Calculated properties

Fe6AlSi5 (Immm) by HSE → density of states N(E) averaged over approximately EF ± 0.4 eV 0.106 states/eV per atom
Nb5Te4 (I4/m), Re-on-Nb substitution (12-fold site), 1 out of 25 by GGA-PBEsol → density of states N(E) averaged over approximately EF ± 0.4 eV 0.583 states/eV per atom
Ti2CrCo (P4/mmm) by BEEF-vdW → density of states N(E) averaged over approximately EF ± 0.4 eV 1.002 states/eV per atom
HfSe3 (P21/m), Au-on-Hf substitution, 1 out of 8 by rVV10 → density of states N(E) averaged over approximately EF ± 0.4 eV 0.259 states/eV per atom
Pd2CuSn (P4/mmm) by rev-vdW-DF2 → density of states N(E) averaged over approximately EF ± 0.4 eV 0.482 states/eV per atom
TiFeCoSn (F-43m), neutral Sn-on-Co antisite, 32-atom cell by GGA-PBEsol → density of states N(E) averaged over approximately EF ± 0.4 eV 0.595 states/eV per atom, spin polarization around the Fermi energy 41.71 %, total spin moment ms of the cell 9.002 μB, largest atomic spin magnetic moment 1.107 μB
BaPtGa (P213) by r²SCAN+rVV10+SOC → density of states N(E) averaged over approximately EF ± 0.4 eV 0.574 states/eV per atom
Ga3AlN2As2 (Pm), neutral interstitial Li, 32-atom host supercell by r²SCAN → density of states N(E) averaged over approximately EF ± 0.4 eV 0.098 states/eV per atom
Co4AsSb3 (Pmm2) by HSE → density of states N(E) averaged over approximately EF ± 0.4 eV 0.475 states/eV per atom
Ta4W5 (I4/mmm) by vdW-DF3-opt2 → density of states N(E) averaged over approximately EF ± 0.4 eV 0.656 states/eV per atom
BaIrGe3 (I4mm) by HSE → density of states N(E) averaged over approximately EF ± 0.4 eV 0.318 states/eV per atom
Y3IrRhPtZn3 (P3), Co substituting for Rh, 1 in 6 by r²SCAN+rVV10 → density of states N(E) averaged over approximately EF ± 0.4 eV 0.528 states/eV per atom
LaMnFeSi2 (I-4m2) by r²SCAN+rVV10 → density of states N(E) averaged over approximately EF ± 0.4 eV 0.653 states/eV per atom, spin polarization around the Fermi energy -34.62 %, largest atomic spin magnetic moment 3.576 μB
D022 VAl3 (I4/mmm) by HSE → density of states N(E) averaged over approximately EF ± 0.4 eV 0.197 states/eV per atom
HfNiSi2 (P4/nmm), Pt-on-Ni substitution, 1 out of 8 by SG4 → density of states N(E) averaged over approximately EF ± 0.4 eV 0.576 states/eV per atom
Cr3Ir (Pm-3n), Ag-on-Ir substitution, 1 out of 8 by TPSS → density of states N(E) averaged over approximately EF ± 0.4 eV 1.351 states/eV per atom
SrPd4Al8 (C2/m), Pt-on-Pd substitution, 1 out of 8 by r²SCAN+SOC → density of states N(E) averaged over approximately EF ± 0.4 eV 0.268 states/eV per atom
IrCo6 (P-6m2) by r²SCAN → density of states N(E) averaged over approximately EF ± 0.4 eV 0.882 states/eV per atom, spin polarization around the Fermi energy -51.85 %, largest atomic spin magnetic moment 1.900 μB
La2CuZn4Al3 (P-4m2), neutral La antisite on the Zn site (site 3 of 3), 30-atom host supercell by vdW-DF2 → density of states N(E) averaged over approximately EF ± 0.4 eV 0.484 states/eV per atom
Cu4AlInS6 (Cm) by GGA-PBEsol → density of states N(E) averaged over approximately EF ± 0.4 eV 0.495 states/eV per atom, Hill-averaged shear modulus GH 26.67 GPa, Young's modulus (Voigt–Reuss–Hill average) 72.51 GPa, highest phonon frequency at q = 0 for the cell used in the calculation 423.9 cm-1, ΔE_mix vs. Imm2 Cu2AlS3 and Imm2 Cu2InS3 4.255 meV/atom, Hill-averaged Poisson ratio 0.360
HfSTe (P-3m1), Sb-on-Te substitution, 1 out of 8 by DFT-LDA → density of states N(E) averaged over approximately EF ± 0.4 eV 0.329 states/eV per atom
WMoGe4 (Cmmm), neutral missing Mo atom, 36-atom host supercell by r²SCAN → density of states N(E) averaged over approximately EF ± 0.4 eV 0.187 states/eV per atom
Nb2As3 (C2/m) by GGA-PBEsol → density of states N(E) averaged over approximately EF ± 0.4 eV 0.499 states/eV per atom
Co2CuAl3 (P4/mmm), Mn-on-Cu substitution, 1 out of 4 by BLYP → density of states N(E) averaged over approximately EF ± 0.4 eV 0.474 states/eV per atom